First-principles data

With the study of a defect (r2SCAN+rVV10, against HSE06's band edges), we obtain for Ni on the Ge site in chalcopyrite MgGeSb2 a defect formation energy E_f (E_F at midgap, most favorable chemical potentials) of 1.75 eV.
With the study of a defect (r2SCAN, against HSE06's band edges), we obtain for Ag on the Sn site in SnGe4Te4Se (space group R3m) a defect formation energy E_f (E_F at midgap, most favorable chemical potentials) of -0.20 eV.